r2SCAN run on amorphous In2O3, O atom (bonded to 4 In at 2.11 to 2.35 Å), defect-free, quenched sample 4 (remark: such values missed their lab check; a learned potential made the glass) finished: oxygen-17 quadrupolar coupling C_Q = 3.12 MHz, EFG asymmetry parameter η = 0.62
LAK on r2SCAN geometries run on InGaZnO4 (amorphous), O atom (bonded to 1 In and 2 Ga; 2.30 Å from the defect) at an O vacancy holding two H (charge 0; as two H on metals; the missing O was bonded to 3 In and 1 Ga; nearest metals Ga at 1.7 Å, In at 2.1 Å, In at 2.3 Å, In at 2.6 Å and Zn at 3.4 Å) (remark: such values missed their lab check; a learned potential made the glass) finished: oxygen-17 quadrupolar coupling C_Q = 5.91 MHz
HSE06 on r2SCAN geometries run on amorphous In-Ga-Zn oxide (In:Ga:Zn = 3:1:2), O atom (bonded to 4 In; 3.05 Å from the defect) at an O vacancy holding one H (charge -1; as H on metal; the missing O was bonded to 2 In, 1 Ga and 1 Zn; nearest metals Zn at 1.9 Å, Ga at 2.0 Å, In at 2.1 Å, In at 2.4 Å and Ga at 3.4 Å) (remark: such values missed their lab check; a learned potential made the glass; it may ionize in a larger cell; metals trap two of the electrons, and in HSE06 such forms are almost never as stable as charge +1; the sign means little, as η is near 1) finished: oxygen-17 quadrupolar coupling C_Q = 2.13 MHz
LAK on r2SCAN geometries run on amorphous oxide of In and Zn in the atomic ratio 1:5, O atom (bonded to 4 Zn; 2.84 Å from the defect) at an O vacancy holding two H (charge +2; as one H on metal and a hydroxyl; the missing O was bonded to 1 In and 3 Zn; nearest metals Zn at 1.9 Å, Zn at 2.2 Å, In at 2.3 Å, Zn at 2.8 Å and Zn at 3.1 Å) (remark: such values missed their lab check; a learned potential made the glass) finished: oxygen-17 quadrupolar coupling C_Q = 1.79 MHz
LAK on r2SCAN geometries run on amorphous phase of In-Ga-Zn-O with 2:1:1 cation stoichiometry, O atom (bonded to 2 In and 1 Zn at 1.85 to 2.16 Å), pristine structure from quench run 7 (remark: such values missed their lab check; a learned potential made the glass) finished: oxygen-17 quadrupolar coupling C_Q = 3.98 MHz
HSE06 on r2SCAN geometries run on amorphous phase of In-Ga-Zn-O with 1:1:4 cation stoichiometry, O atom (bonded to 1 In, 2 Ga and 1 Zn; 3.01 Å from the defect) at an O vacancy holding one H (charge +1; as H on metal; the missing O was bonded to 1 Ga and 3 Zn; nearest metals Ga at 1.7 Å, Zn at 1.9 Å, Zn at 2.5 Å, Zn at 2.6 Å and Zn at 3.2 Å) (remark: such values missed their lab check; a learned potential made the glass; includes a lasting rearrangement of the glass) finished: oxygen-17 quadrupolar coupling C_Q = 1.52 MHz
HSE06 on r2SCAN geometries run on amorphous phase of In-Ga-Zn-O with 1:3:2 cation stoichiometry, O atom (bonded to 1 In, 1 Ga and 2 Zn; 2.56 Å from the defect) at interstitial H (charge -1; as H on metal; nearest metals Zn at 1.6 Å, Ga at 2.2 Å, Zn at 2.7 Å, Ga at 2.9 Å and In at 3.0 Å) (remark: such values missed their lab check; a learned potential made the glass; usually not the lowest form at this charge; the sign means little, as η is near 1) finished: oxygen-17 quadrupolar coupling C_Q = -2.56 MHz
r2SCAN run on amorphous oxide of In and Ga in the atomic ratio 1:5, O atom (bonded to 2 In and 1 Ga; 3.36 Å from the defect) at interstitial H (charge -1; as a hydroxyl; nearest metals Ga at 2.5 Å, In at 2.5 Å, Ga at 2.5 Å, Ga at 2.8 Å and In at 2.9 Å) (remark: such values missed their lab check; a learned potential made the glass; metals trap two of the electrons, and in HSE06 such forms are almost never as stable as charge +1) finished: oxygen-17 quadrupolar coupling C_Q = 4.99 MHz, EFG asymmetry parameter η = 0.76
r2SCAN run on amorphous phase of In-Ga-Zn-O with 2:2:1 cation stoichiometry, O atom (bonded to 2 In and 2 Ga; 3.33 Å from the defect) at interstitial H (charge +1; as a hydroxyl; nearest metals Ga at 2.4 Å, Ga at 2.4 Å, In at 2.9 Å, In at 3.1 Å and Ga at 3.1 Å) (remark: such values missed their lab check; a learned potential made the glass) finished: oxygen-17 quadrupolar coupling C_Q = 4.27 MHz, EFG asymmetry parameter η = 0.57
HSE06 on r2SCAN geometries run on amorphous phase of In-Ga-Zn-O with 4:1:1 cation stoichiometry, O atom (bonded to 2 In and 1 Ga; 2.68 Å from the defect) at an O vacancy holding one H (charge -1; as H on metal; the missing O was bonded to 1 In and 2 Ga; nearest metals Zn at 1.7 Å, In at 1.8 Å, In at 2.3 Å, In at 2.4 Å and Ga at 3.5 Å) (remark: such values missed their lab check; a learned potential made the glass; metals trap two of the electrons, and in HSE06 such forms are almost never as stable as charge +1) finished: oxygen-17 quadrupolar coupling C_Q = 5.56 MHz
r2SCAN with semicore states run on amorphous phase of In-Ga-Zn-O with 3:2:1 cation stoichiometry, O atom (bonded to 3 In at 2.00 to 2.16 Å) (the higher in coupling of 2 such), pristine structure from quench run 1 (remark: such values missed their lab check; a learned potential made the glass) finished: oxygen-17 quadrupolar coupling C_Q = 5.27 MHz
LAK on r2SCAN geometries run on amorphous oxide of In and Zn in the atomic ratio 2:1, O atom (bonded to 3 In and 1 Zn; 2.86 Å from the defect) at interstitial H (charge -1; as H on metal; nearest metals Zn at 1.6 Å, Zn at 1.7 Å, In at 3.0 Å, Zn at 3.3 Å and In at 3.4 Å) (remark: such values missed their lab check; a learned potential made the glass; usually not the lowest form at this charge) finished: oxygen-17 quadrupolar coupling C_Q = -1.24 MHz